Computed values

glassy Hf₁₆.₆₇Si₁₆.₆₇O₆₆.₆₇, Re on the Hf site, arithmetic mean over sites / r2SCAN (remark: the same calculation in HSE06 failed its lab check; a learned potential made the glass) / transition level above valence band (+3/+2) 0.57 eV / transition level above valence band (+2/+1) 1.54 eV / transition level above valence band (+1/0) 2.12 eV / transition level above valence band (0/-1) 3.25 eV / transition level above valence band (+2/0) 1.83 eV
glassy Y₄₀O₆₀, B interstitial, arithmetic mean over sites / HSE06 (remark: this method failed its lab check; a learned potential made the glass) / transition level above valence band (+3/+1) 3.92 eV / transition level below conduction band (+3/+1) 1.28 eV
glassy Ge₂₂Sb₁₅Te₃₃.₄Se₂₉.₆ / HSE06 (remark: a learned potential made the glass) / calculated gap without tail states 1.610 eV
glassy As₄₂Ge₂₃Te₃₅ / r2SCAN+rVV10 (remark: a learned potential made the glass) / density 5.16 g/cm³
glassy B₅₉N₃₀H₁₁ (mass density 1.821 g cm⁻³) / r2SCAN+rVV10 (remark: a learned potential made the glass; this method failed its lab check; its conductivities tend to be low) / Allen-Feldman thermal conductivity (100 K) 0.351 W/(m K) / Allen-Feldman thermal conductivity (150 K) 0.566 W/(m K) / Allen-Feldman thermal conductivity (200 K) 0.769 W/(m K) / Allen-Feldman thermal conductivity (250 K) 0.947 W/(m K) / Allen-Feldman thermal conductivity (400 K) 1.32 W/(m K) / Allen-Feldman thermal conductivity (500 K) 1.47 W/(m K)
amorphous Al93Hf7 oxide / r2SCAN+rVV10 (remark: a learned potential made the glass) / harmonic heat capacity (500 K) 0.846 J/(g K) / harmonic heat capacity (600 K) 0.890 J/(g K)
glassy 69.2SnO₂-22.7GeO₂-8.1In₂O₃ (mol%) / r2SCAN (remark: a learned potential made the glass) / static dielectric constant 13.603
amorphous Sb19Ga13Se68 / r2SCAN+D3 (remark: a learned potential made the glass) / formation energy -0.249 eV/atom